Calculated properties

| crystal | symmetry | method | result |
|---|---|---|---|
| CoCuCrS4 | P222 | optPBE-vdW | volume 20.7 Å³ per atom |
| Ag5Sn2 | P-1 | r²SCAN | density of states within about 0.4 eV of the Fermi level 0.295 states/eV per atom |
| Pb2SnS2Se | P-3m1 | HSE06 | lattice constant a 4.231 Å; lattice constant c 10.37 Å; density 6.986 g/cm³; mean distance to the nearest neighbour 2.971 Å; shortest distance between two atoms 2.931 Å |
| HfRuCoAl | F-43m | MACE-MPA-0 (machine-learned potential) | formation energy -0.65 eV per atom |